Computed values

KNpS3 (Pm-3m) by r²SCAN+rVV10 → formation energy -1.46 eV/atom
Ag2HfP2O8 (#147) by r²SCAN+SOC → spin splitting of the valence band 0.00 meV, valence-band spin-splitting strength α_v 0.00 eV Å, conduction-band spin splitting 0.00 meV, CB spin-splitting coefficient α 0.00 eV Å
NaY2PaS6 (R3) by r²SCAN+rVV10 shifted to the HSE06 gap → n_⊥c (λ = 589 nm) 2.46, refractive index n_c at 589 nm 2.45
kasolite (PbUSiO6·H2O) by r2SCAN → r²SCAN energy gap without spin-orbit interaction 2.05 eV
V5MgO10 (#1) by r²SCAN+U → number of 3d electrons per vanadium atom in filled states 3.0, occupied V 3d band center relative to the valence band maximum -3.61 eV, number of 2p electrons per oxygen atom in filled states 5.0, occupied O 2p band center relative to the valence band maximum -4.65 eV
TiPd4Zn2In (P4/mmm) by r2SCAN → magnitude of C_Q(Pd) 87.9 MHz, highest Pd NQR frequency 26.4 MHz, EFG V_zz (In) 1.85 ×10²¹ V/m², In quadrupolar asymmetry parameter η_Q 0.00, magnitude of C_Q(In) 34.6 MHz, highest In NQR frequency 5.76 MHz
SnZr2N (#166) by r2SCAN → formation energy -1.16 eV/atom
Al20V2U (#227) by r2SCAN → D(E_F) 0.39 per eV per atom